Simulation summary

At the mBJ level, Al2HfO6Sr [R32] shows a mean electron mass of 0.81 electron masses.
At the DD-r²SCANH+SOC level, BrC5F3OS [P2_1/c] shows a computed smallest direct gap of 6.152 eV.
According to HSE06, Ca4BiTe2Br [Cmme] has a density of 4.505 g/cm³, a mean distance to the nearest neighbour of 3.134 Å, a lattice constant a of 9.058 Å, a lattice constant b of 12.66 Å and a lattice constant c of 9.061 Å.
At the PBEsol level, CoHf3O [Cmcm] (remark: without LO-TO splitting) shows a top optical phonon of 432 cm⁻¹.
According to PBEsol+DMFT, CoIr9Ru2 [P4/mmm] has a largest lasting moment of a d shell in the paramagnet of 0.360 μB, a largest instantaneous moment of a d shell of 1.562 μB and a mass enhancement of the quasiparticles of 1.133.
At the HSE06 level, As2BaSb [C2/m] (at a pressure of 4 GPa) shows a computed band gap of 0.00 eV.
At the PET-OMat-S (machine-learned potential) level, In4Rh3 [R-3m] shows a bulk modulus of 117 GPa.
According to SG4, Zr5Si4 [R-3m] has a volume of 19.6 Å³ per atom.